Within r²SCAN+rVV10, a vacuum-separated Hf$_{0.5}$Zr$_{0.5}$O$_{2}$ (011) slab containing 8 cation planes and constructed from the non-centrosymmetric orthorhombic structure (space group Pca2_1) (P ∥ c, alt. Hf/Zr planes, F⁻ ads. on (+) face, O swapped for F on (−) face, 1 each per 37 Å²) (remark: not checked against measurements) is found to have an ECoN in cation layer 1 (numbered from the positive face of the polarization) of 5.5, an ECoN in cation layer 2 (numbered from the positive face of the polarization) of 6.5, an ECoN in cation layer 3 (numbered from the positive face of the polarization) of 6.8, an ECoN in cation layer 4 (numbered from the positive face of the polarization) of 6.7, an ECoN in cation layer 5 (numbered from the positive face of the polarization) of 6.7 and an ECoN in cation layer 6 (numbered from the positive face of the polarization) of 6.7.

a (0001) slab in vacuum with 5 cation layers cleaved from bulk wurtzite AlN (space group P6_3mc) (bare, faces named by its polarization as cut) was studied in r²SCAN+rVV10 (remark: not checked against measurements; the film left that phase as it relaxed, and what it became depends on the search), where its ECoN in cation layer 1 (numbered from the positive face of the polarization) equals 3.4, its ECoN in cation layer 2 (numbered from the positive face of the polarization) equals 3.4, its ECoN in cation layer 3 (numbered from the positive face of the polarization) equals 3.5, its ECoN in cation layer 4 (numbered from the positive face of the polarization) equals 3.4 and its ECoN in cation layer 5 (numbered from the positive face of the polarization) equals 3.4.

Within r²SCAN+rVV10, a free-standing (010) film of 6 cation layers cut from monoclinic (P21/c) HfO2 (bare) (remark: not checked against measurements) is found to have an effective coordination number (ECoN) of cation layer 1, counted from the surface (average of the two surfaces) of 5.3, an effective coordination number (ECoN) of cation layer 2, counted from the surface (average of the two surfaces) of 6.5 and an effective coordination number (ECoN) of cation layer 3, counted from the surface (average of the two surfaces) of 6.6.

a suspended 6-cation-layer-thick TiO$_{2}$ membrane cut parallel to the (001) plane of anatase (I41/amd) (lateral cell dimensions optimized, as-cut areas used, no adsorbates) was studied in r²SCAN+rVV10 (remark: not checked against measurements), where its effective coordination number (ECoN) of cation layer 1, counted from the surface (average of the two surfaces) equals 4.9, its effective coordination number (ECoN) of cation layer 2, counted from the surface (average of the two surfaces) equals 5.5 and its effective coordination number (ECoN) of cation layer 3, counted from the surface (average of the two surfaces) equals 5.5.

Within r²SCAN+rVV10, a free-standing (110) film of 9 cation layers cut from rock salt (Fm-3m) MgO (bare) (remark: not checked against measurements) is found to have an effective coordination number (ECoN) of cation layer 1, counted from the surface (average of the two surfaces) of 3.9, an effective coordination number (ECoN) of cation layer 2, counted from the surface (average of the two surfaces) of 5.9, an effective coordination number (ECoN) of cation layer 3, counted from the surface (average of the two surfaces) of 6.0, an effective coordination number (ECoN) of cation layer 4, counted from the surface (average of the two surfaces) of 6.0 and an effective coordination number (ECoN) of cation layer 5, counted from the surface (average of the two surfaces) of 6.0.

an unsupported 8-cation-layer ZrO$_{2}$ (112) slab cleaved from the tetragonal P42/nmc phase (ε$_{∥}$ = -1.5% (biaxial), both faces clean, (hkl) in the 3.6 × 3.6 × 5.2 Å setting) was studied in r²SCAN+rVV10 (remark: not checked against measurements), where its effective coordination number (ECoN) of cation layer 1, counted from the surface (average of the two surfaces) equals 5.3, its effective coordination number (ECoN) of cation layer 2, counted from the surface (average of the two surfaces) equals 6.2, its effective coordination number (ECoN) of cation layer 3, counted from the surface (average of the two surfaces) equals 7.1 and its effective coordination number (ECoN) of cation layer 4, counted from the surface (average of the two surfaces) equals 6.6.

an isolated slab of 4 cation layers cleaved from bulk rutile GeO$_{2}$ (P42/mnm) along the (110) plane (ε$_{∥}$ = -2% (biaxial), no surface passivation) was studied in r²SCAN+rVV10 (remark: not checked against measurements), where its effective coordination number (ECoN) of cation layer 1, counted from the surface (average of the two surfaces) equals 5.3 and its effective coordination number (ECoN) of cation layer 2, counted from the surface (average of the two surfaces) equals 5.9.

Within r²SCAN+rVV10, a free-standing (001) film of 6 cation layers cut from β (C2/m) Ga2O3 (indexed on a 12.2 × 3.0 × 5.8 Å cell, 2×1 cell, with 1 × (O added as a peroxide) on each face per 37 Å² cell) (remark: not checked against measurements) is found to have an effective coordination number (ECoN) of cation layer 1, counted from the surface (average of the two surfaces) of 4.6, an effective coordination number (ECoN) of cation layer 2, counted from the surface (average of the two surfaces) of 4.9 and an effective coordination number (ECoN) of cation layer 3, counted from the surface (average of the two surfaces) of 4.9.